Computed values

Within optB88-vdW//rev-vdW-DF2, RhCl* → Rh* + Cl* on Si-precovered Rh(211) (23.4 Si/nm²) (1.07 nm² cell) (remark: the same calculation in rev-vdW-DF2 missed its lab check on clean surfaces' barriers; the surface itself rearranges; the layer rearranges into a lower form than its reference; an adsorbed state may be short-lived; the layer has a lower arrangement that the search missed; only an estimate, as no saddle converged; a reactant or product has no intact minimum; the top lies below the separated reactants or products) is found to have a reverse activation energy relative to the separately adsorbed products of -0.53 eV.
Sc at the Si position (ScSi) in alpha-quartz SiO2 (charge 0, spin 1/2, about C1 symmetry, nucleus: O with 1 Si at 1.67 Å and 1 Sc at 2.11 Å, with the most spin) was studied in PBEsol on HSE06 geometries (remark: HSE06, which gave the structure, may spread the hole too far), where its ¹⁷O Fermi contact term equals -17.9 MHz, its anisotropic part b of the ¹⁷O hyperfine interaction (A∥ = a_iso + 2b) equals -78.3 MHz, its e²qQ/h for ¹⁷O equals -7.59 MHz and its atomic spin population (Voronoi partitioning) equals 0.533 electrons.
Within r2SCAN, the Pt-B pair (PtSi–BSi) in Si (charge +1, C3v symmetry) is found to have an average B–Si bond length (3 bonds of the defect B, 64-site supercell, single k-point) of 2.090 Å and a net μ_spin of 0 μB.
An In atom (bonded to 6 O; 3.78 Å from the defect) at an O vacancy holding one H (charge +1; as H on metal; the missing O was bonded to 2 Ga and 1 Zn; nearest metals Ga at 1.7 Å, Ga at 1.9 Å, Zn at 2.3 Å, Ga at 3.6 Å and In at 3.8 Å) in low-density amorphous InGaZnO4 (4.75 g/cm³) was studied in LAK on r²SCAN geometries (remark: such values missed their lab check, which had only other elements; a learned potential made the glass), where its ¹¹⁵In quadrupolar coupling constant C_Q equals -90 MHz.
breakdown of CH3CO already adsorbed on cobalt (0001) into CH3* and CO* was studied in harmonic transition-state theory on r²SCAN+rVV10//rev-vdW-DF2 (remark: the same calculation in rev-vdW-DF2 missed its lab check on barriers), where its base-10 logarithm of the forward reaction rate constant in s⁻¹ at 200 °C equals 4.5, its base-10 logarithm of the forward reaction rate constant in s⁻¹ at 300 °C equals 6.1, its base-10 logarithm of the forward reaction rate constant in s⁻¹ at 400 °C equals 7.3 and its base-10 logarithm of the per-site reverse rate constant in s⁻¹ at 300 °C and unit coverages equals 0.5.
Within r²SCAN+rVV10//rev-vdW-DF2, H transfer from adsorbed Cp to the N/Ti-terminated TiN(100) surface to form cyclo[CCHCHCHCH]* and H* (remark: the same calculation in rev-vdW-DF2 missed its lab check) is found to have an activation barrier relative to the adsorbed reactant of 2.15 eV.
Within harmonic transition-state theory on rev-vdW-DF2, surface dissociation Al(CH2CHCH2)(N(CH3)2)* → Al(CH2CHCH2)* + N(CH3)2* on RhAl(110) with Al/Rh termination (remark: this method missed its lab check on barriers) is found to have a base-10 logarithm of the forward reaction rate constant in s⁻¹ at 200 °C of 3.9, a base-10 logarithm of the forward reaction rate constant in s⁻¹ at 300 °C of 5.6, a base-10 logarithm of the forward reaction rate constant in s⁻¹ at 400 °C of 6.8 and a base-10 logarithm of the per-site reverse rate constant in s⁻¹ at 300 °C and unit coverages of 10.4.
the bimolecular gas-phase abstraction step CH3 + MoCl5 → CH3Cl + MoCl4 was studied in PBE0-D3(BJ)//ωB97X-D3(BJ) (remark: the same calculation in ωB97M-V missed its lab check on transition metals' reaction enthalpies), where its ΔH_rxn at 298 K equals -171.8 kJ/mol.
An O atom (bonded to 2 In and 1 Ga; to 2 In, 1 Ga and 1 Zn without the defect; 2.67 Å from the defect) at an O vacancy (charge 0; the missing O was bonded to 2 In and 1 Zn; nearest metals In at 1.6 Å, In at 2.3 Å, Ga at 2.8 Å, Zn at 2.9 Å and Ga at 3.4 Å) in amorphous oxide with a metal composition of In:Ga:Zn = 3:2:1 was studied in r2SCAN (remark: such values missed their lab check; a learned potential made the glass; the sign means little, as η is near 1), where its ¹⁷O quadrupole coupling C_Q (eQV_zz/h) equals 4.03 MHz and its electric field gradient asymmetry parameter equals 0.92.
wurtzite AlN with B on 25% of the cation sites (stress-free, one quasi-random Al36B12N48 cell, uniform polarization reversal through the layered hexagonal structure) was studied in PBEsol (remark: not checked against measurements), where its activation barrier for ferroelectric switching equals 287.3 meV per formula unit and its energy of the switched state relative to the initial state, with the dopant sites unchanged equals -2.8 meV per formula unit.
Within LDA, vacancy-compensated Y-doped Pca2₁ Hf0.5Zr0.5O2, Y on 6.25% of cation sites and vacancies on 1.56% of O sites ((001) film at +2% biaxial strain, one quasi-random Hf15Zr15Y2O63 cell, single domain, axis 1 the long one and 3 along the polarization as counted from fluorite) (remark: not checked against measurements) is found to have an effective piezoelectric coefficient d33,f of a clamped film along the film normal of -5.88 pm/V.
Within rev-vdW-DF2, SiCl2CH3 adsorbed on Si-terminated CoSi2(111) is found to have a net Bader charge of the adsorbate of -0.11 e, a ΔΦ_ads at an area of 1.12 nm² per adsorbate of 0.24 eV and a highest harmonic wavenumber of the adsorbate of 3028 cm⁻¹.
The etch step CCl4(g) → CCl (on 4 Ti) + 3 Cl (each on 3 Ti) (CCl4 breaking its C-Cl bond) on bare Ti(0001) (1.19 nm² cell) was studied in RPBE//r²SCAN+rVV10 (remark: not checked against measurements; its electronic state is in doubt; r2SCAN+rVV10's magnetism here may be an artefact), where its reaction energy ΔEr from the isolated reactants to the product equals -9.58 eV.
Within PBEsol on r²SCAN geometries, Co migration by the interstitial mechanism in HfN (Fm-3m) (remark: not checked against measurements) is found to have a 3D migration barrier of 0.19 eV, a dissolution energy of Co at the rate-limiting saddle point (reference: bulk cobalt) of 6.73 eV, an energy of the true interstitial relative to the lowest-energy configuration, in which it occupies a host site of 0.00 eV and a migration barrier for purely interstitial diffusion, without occupying a host lattice site of 0.19 eV.
Within optB88-vdW//r²SCAN+rVV10, the reaction RuO4 → RuO4* (between the inhibitors) at a full inhibitor layer of butylamine (bound by BuNH2 → C4H10N* + ½ H2; 6.1 per nm²) on pristine Cu(111) (1.48 nm² cell) (remark: not checked against measurements) is found to have a reaction energy to the adsorbed products, relative to the separated reactants of -1.65 eV.
Within HSE06-D3(BJ)//r²SCAN+rVV10, the reaction [C6H5O]* + MoO2Cl2 → Cl* + [C6H5O]MoO2Cl at a full inhibitor layer of phenol (bound by phenol + OH* → C6H5O* + H2O; 3.6 per nm²) on amorphous Al2O3 surface bearing 7.2 OH groups per nm² (1.11 nm² cell) (remark: not checked against measurements; from a constrained structure, not a true saddle; one patch of a glass that a learned potential made; the products lie above the transition state; the slab has a lower form) is found to have a transition-state energy referenced to the reactants at infinite separation of 0.12 eV.
the reaction Ni(cyclo[CCHCHCHCH])(Cp)* → Ni(Cp)* + cyclo[CCHCHCHCH]* on Ni-terminated δ-Ni2Si(100) (axes b < a < c) was studied in rev-vdW-DF2 (remark: this method puts whole depositions too far uphill), where its reaction energy at infinite separation of the adsorbed species equals 0.52 eV.
the gas-phase dissociation TiI → Ti + I was studied in r²SCAN-D4//ωB97X-D3(BJ) (remark: not checked against measurements; includes a large, rough spin-orbit shift; a ground state's spin is unsure), where its bond dissociation energy (BDE) at 0 K equals 3.75 eV.
the Σ13 (31-40) twin boundary in WC-type TaN was studied in r2SCAN (remark: not checked against measurements; a lower structure may exist), where its interfacial work of separation equals 4.46 J/m².
The reaction Si-H + CH3OH → Si-OCH3 + H2 of one molecule with one Si-H bond in a-SiCN:H (39 at.% H, Si36N22C28H54) (at one 1.5 Å bond picked as typical, with the attacked Si bonded to 1 H, 1 N and 2 C, and the leaving H to 1 Si, with the molecule beside it, before it reacts) was studied in r²SCAN+rVV10 (remark: the glass is a bond-switching model), where its net charge on the attacked Si by Bader partitioning equals 2.77 e, its AIM charge on the departing hydrogen atom equals -0.68 e, its partial charge (Bader) on the molecule's O equals -1.17 e and its atoms-in-molecules (AIM) net charge of the transferred hydrogen equals 0.59 e.
PbTiO3 crystallized in a perovskite lattice ((001) film at -2% biaxial strain, space group P4mm, pseudocubic axes a ≤ b) was studied in PBEsol (remark: not checked against measurements), where its mean Ti polar displacement ⟨ua⟩ equals 0.000 Å, its average polar displacement of Ti along b equals 0.000 Å and its average polar shift of Ti in the c direction equals 0.301 Å.
the gas-phase reaction SbH2(NHtBu) → SbH + tBuNH2 was studied in CCSD(T)//PBE0-D3(BJ) (remark: not checked against measurements), where its enthalpy of reaction at 298 K equals 69.9 kJ/mol.
N at the Sb position (NSb) in AlSb (neutral) was studied in PBEsol, where its on-site IFC of N (isotropic) equals 9.5 eV/Å².
gaseous BOCl⁻ (doublet, anion of: chlorooxoboron) was studied in ωB97X-D3(BJ), where its zero-point energy correction equals 0.153 eV.
Within ωB97X-D3(BJ), the transition state for the gas-phase protolysis reaction MoO2Br2 + HI → MoO2BrI + HBr (singlet path) is found to have an imaginary frequency ν‡ (absolute value) of 538 cm⁻¹ and a Hirshfeld fragment charge (first reactant) of -0.10 e.
O-for-Se substitution in suspended single-layer penta-PdSe2 was studied in HSE06 (remark: a hybrid suits the metal reservoir poorly; not checked against measurements), where its neutral-state formation energy with gaseous O2 and solid selenium as the reference phases equals 0.43 eV.
the gas-phase reaction e + HNiPr2 → (CH3)2CHNHCH(CH2)CH3⁺ + H + 2e with rearrangement of the fragment ion (parent molecule: diisopropylamine) was studied in r²SCAN-D4//ωB97X-D3(BJ), where its thermochemical threshold at 0 K equals 8.47 eV.
Within r²SCAN-D4//ωB97X-D3(BJ), the gas-phase ligand exchange Ru(C2H5)Cp(CO)2 + Si2H6 → RuHCp(CO)2 + CH3CH2SiH2SiH3 (remark: not checked against measurements) is found to have a ΔH_rxn at 298 K of -59.1 kJ/mol.
An In atom (bonded to 6 O at 2.14 to 2.36 Å) in amorphous oxide with a metal composition of In:Ga:Zn = 1:2:1 (defect-free, quenched sample 2) was studied in HSE06 on r²SCAN geometries (remark: such values missed their lab check, which had only other elements; a learned potential made the glass), where its ¹¹⁵In quadrupolar coupling constant C_Q equals 261 MHz.
Within rev-vdW-DF2, SiN(CH3)2* on mixed Ru/Si-terminated RuSi(110) (CsCl structure) is found to have a net Bader charge of the adsorbate of 0.60 e, a ΔΦ_ads at an area of 0.97 nm² per adsorbate of -1.06 eV and a highest harmonic wavenumber of the adsorbate of 3014 cm⁻¹.
Lu-substituted wurtzite GaN (8.33% cation-site substitution) ((0001) film at +1% biaxial strain, one quasi-random Ga44Lu4N48 cell, uniform polarization reversal through the layered hexagonal structure) was studied in PBEsol (remark: not checked against measurements), where its activation barrier for ferroelectric switching equals 441.9 meV per formula unit, its energy of the switched state relative to the initial state, with the dopant sites unchanged equals 0.0 meV per formula unit and its spontaneous polarization Ps (half the switched charge along c) equals 124.5 μC/cm2.
the gas-phase reaction VCl → V + Cl was studied in a collision-limit estimate on PBE0-D3(BJ) (remark: not checked against measurements; a ground state's spin is unsure), where its log10 k∞ (s⁻¹), upper bound, 200 °C equals -35.7, its log10 k∞ (s⁻¹), upper bound, 300 °C equals -26.9 and its log10 k∞ (s⁻¹), upper bound, 400 °C equals -20.7.